crystal	symmetry	theory	complexity factor of the holes in HSE06	hole mass in HSE06, in the lightest direction [mₑ]	hole mass in HSE06, in the heaviest direction [mₑ]	least vertical distance from the holes' band to the next, near its edge, in HSE06 [eV]	assured complexity factor of the holes in HSE06	assured density-of-states mass of the holes in HSE06 [mₑ]
BaS3	P-42_1m	HSE	0.9	1.44	1.86	0.04	0.9	1.62
SrZnO2	Pnma	HSE	3.7	0.78	33	0.00	3.4	4.22